First-principles data

Crystal & Space group & Case & Theory & Remark & Result \\
\hline
MoN (molybdenum mononitride) & Pnma & Ar_i defect, Ar replaces N and the displaced N goes off-lattice (lowest-energy site), 6 Mo/9 N neighbours, vs. Ar gas & PBEsol on rescaled r2SCAN geometries & not checked against measurements; the defect's cell may have distorted, which slightly raises its energy; the small cell strains the interstitial, raising its energy & energy of solution ΔE_sol (ZPE not included) 12.61 eV; zero-point-corrected dissolution energy (zero-point term from r²SCAN) 12.66 eV \\
Nb4N3 & I4/mmm & K_Nb defect, lowest-energy inequivalent site & PBEsol on r2SCAN geometries & not checked against measurements & K impurity formation energy, referenced to bulk K and bulk Nb 4.43 eV \\
Ni3Al (trinickel aluminide) & Pm-3m & I_i defect, most stable site, I takes a site of Al and pushes that atom out, I next to 12 Ni, one Al atom moved from its own site to a site of Ni, host Ni displaced off the lattice sites, I taken from I2 gas & DFT-r2SCAN & not checked against measurements; run without spin, though r2SCAN would give the crystal moments; the lowest interstitial has a host atom off its site, which may take a high barrier to reach; in the undisturbed crystal it would dissolve less, bind to vacancies much more strongly and perhaps move faster; the small cell strains the interstitial, raising its energy & energy of solution ΔE_sol (ZPE not included) 6.50 eV; ZPE-corrected solution energy 6.52 eV \\
TiAlN2 & I41/amd & Sb on Al's site, an ordered alloy & RPBE on r2SCAN geometries & not checked against measurements & Sb impurity formation energy, referenced to bulk Sb and bulk Al 7.03 eV \\
NiSi (nickel monosilicide) & Pnma & Ir_Si defect & PBEsol on r2SCAN geometries & not checked against measurements & Ir impurity formation energy, referenced to bulk Ir and bulk Si 2.33 eV \\
MoSi2 (moly disilicide) & I4/mmm & Sb_Si defect & RPBE on r2SCAN geometries & not checked against measurements; may not be converged with the cell's size & Sb impurity formation energy, referenced to bulk Sb and bulk Si 2.24 eV \\
interstitial Mg in a-C:H (36 at.% H) & - & q = +1, midgap Fermi level, mean over the most stable site in each supercell & r2SCAN+rVV10 on r2SCAN geometries & not checked against measurements; the glass is a bond-switching model; charge or spin leaves the guest in some cells & solution energy with respect to elemental bulk Mg 1.49 eV; solution energy relative to a free magnesium atom -0.33 eV \\
Ti2CN & I41/amd & Ca_Ti defect, chemically ordered alloy & DFT-r2SCAN & not checked against measurements & Ca impurity formation energy, referenced to bulk Ca and bulk Ti 3.57 eV \\
NiSi2 (nickel disilicide) & Fm-3m & Rh_Si defect, chemical potentials bounded by the elemental phases or spontaneous vacancy formation, competing compounds not considered & RPBE on r2SCAN geometries & not checked against measurements; may not be converged with the cell's size & solution energy of Rh under Ni-rich conditions, relative to bulk Rh -1.24 eV; solution energy of Rh under Si-rich conditions, relative to bulk Rh -0.77 eV \\
CoSi (cobalt monosilicide) & P213 & V_Co–Cl complex, 5 Si and 2 Co around the Cl atom, energy to form the vacancy counted, Cl2 gas as the Cl source, removed Co placed in a pure Co reservoir & DFT-r2SCAN & not checked against measurements & energy of solution ΔE_sol (ZPE not included) 6.49 eV; ZPE-corrected solution energy 6.52 eV \\
NbSi2 (niobium disilicide) & P6222 & Al_Si defect & optB86b-vdW on r2SCAN geometries & not checked against measurements & Al impurity formation energy, referenced to bulk Al and bulk Si 0.21 eV \\
ZrN (zirconium(III) nitride) & Fm-3m & Fe_N defect & PBEsol on r2SCAN geometries & not checked against measurements & dissolution energy of Fe with bulk Fe and N2 as reference states 6.16 eV \\
RuO2 (ruthenia) & P42/mnm & N_i defect, most stable, N replaces an O atom and kicks it out, 1 O around N, host O displaced off lattice sites, μ_N from NH3 decomposing to give off H2 & PBEsol on rescaled r2SCAN geometries & not checked against measurements; run without spin, though r2SCAN would give the crystal moments & energy of solution ΔE_sol (ZPE not included) 4.83 eV; zero-point-corrected dissolution energy (zero-point term from r²SCAN) 4.43 eV \\
HfC (hafnium(IV) carbide) & Fm-3m & Zn_C defect & PBEsol on r2SCAN geometries & not checked against measurements & solution energy of Zn relative to bulk Zn and diamond 3.58 eV \\
sodium interstitial in amorphous NbN & - & relaxed from the largest voids, site-averaged & DFT-r2SCAN & not checked against measurements; a learned potential made the glass; an estimate, as the glass settled further at some sites; the glass settled further at some sites & solution energy with respect to elemental bulk Na 0.99 eV \\
IrSi (iridium monosilicide) & Pnma & Mg_Ir defect & optB86b-vdW on r2SCAN geometries & not checked against measurements & Mg impurity formation energy, referenced to bulk Mg and bulk Ir 0.54 eV \\